Simulation summary

r2SCAN gives Lu2V3O8 (space group C2/m, #12) an average distance from Lu to its 6 nearest neighbors of 2.225 Å.
r2SCAN predicts that Lu4Te2SeS (space group P2/m, #10) has an average distance from Lu to its 6 nearest neighbors of 2.895 Å.